Compound & Symmetry & Case & Theory & Remark & ¹⁷⁷Hf Fermi contact hyperfine interaction [MHz] & Axial part (A∥ − A_iso)/2 of the ¹⁷⁷Hf hyperfine tensor [MHz] \\
\hline
monoclinic HfO2 & P21/c & La on Hf's site next to Sn on Hf's site, charge 0, spin 1/2, about C1 symmetry, nucleus: Hf with 7 O at 2.02 to 2.30 Å, 2.16 Å from the atom with the most spin & DD-PBE0 on HSE06 geometries & the isotropic part lacks core polarization & -8.79 & 1.13 \\